Fd-3m TiW(110) [bcc (110)] on P-4m2 AlGaAs2(112) [zincblende (110)]; r2SCAN+rVV10; shortest distance across: 2.51 Å; interface dipole: 0.12 eV
YAg(110) (Pm-3m)/ZnSe(110) (F-43m) interface; r2SCAN+rVV10; shortest distance across: 2.52 Å; interface dipole: -1.00 eV
NiAl(110) (Pm-3m)/LaLuO3(100) (Pnma) interface; r2SCAN+rVV10 (remark: this method failed a lab check: work of separation); work of separation: 1.65 J/m²
Ag(001)/tetragonal zirconia-type HfO2(001); r2SCAN+rVV10; spacing: 2.17 Å
β-Ga2O3(100) covered by RuZn3; r2SCAN with HSE06 band edges (remark: this method failed its lab check); electron barrier: 0.43 eV; hole barrier: 3.75 eV
crystalline RhW/amorphous HfO2, interfacial oxygen 7 nm⁻²; r²SCAN (remark: a learned potential made the glass; this method failed its lab check); effective work function: 5.333 eV
ZrTe2/GeS monolayer junction; r2SCAN+rVV10; unrelaxed work of separation: 0.285 J/m²; spacing: 3.357 Å; work function of the contact: 5.010 eV; change of vacuum level on adding the sheet: -0.038 eV
CaF2(111) (Fm-3m) on BAs(110) (F-43m); r2SCAN+rVV10 with HSE06 band edges; valence offset (film less substrate): -5.67 eV; conduction offset (film less substrate): 2.07 eV